Simulation summary

At the r²SCAN+rVV10 level, Y2BC (C2/m, no. 12) shows a shortest B–C bond length of 1.50 Å and a shortest Y–C bond length of 2.35 Å.
According to r²SCAN, Sc2Hf2Co3 (R-3m, no. 166) has a bulk resistivity times mean free path along the axis where the product is largest of 96.2 ×10⁻¹⁶ Ω m².